Calculated properties

With r²SCAN+rVV10, we obtain for a single Ir adatom on Al(111) with both in-plane lattice constants reduced by 1.5% an energy change on exchange with a surface atom of -1.804 eV.
With r²SCAN+rVV10, we obtain for an isolated Pd adatom on Ag(100) an energy change on exchange with a surface atom of -0.405 eV.